Computed values

Q: What does a mean-field microkinetic model on rev-vdW-DF2 (worse than guessing on published processes) give for thermal ALD of PtSi on Si-terminated PtSi(011) (axes b < a < c) from Pt(acac)2, then SiCl4, then H2 (doses: 10 Pa for 2 s then 100 Pa for 10 s then 100 Pa for 10 s, with 5 s purges, acac: acetylacetonate) (remark: this model missed its lab check; the model has no sink for the precursor's carbon, so any that stays limits growth; saturation is unsure, as dense layers rebuild the surface; no growth of PtSi, with solid SiO2 favoured; that may be false, as this functional puts deposition too far uphill)?
A: The net Pt growth per cycle at 100 °C is 0.00 atoms/nm², the net Si growth per cycle at 100 °C is 0.00 atoms/nm², the net Pt growth per cycle at 200 °C is 0.00 atoms/nm² and the net Si growth per cycle at 200 °C is 0.00 atoms/nm².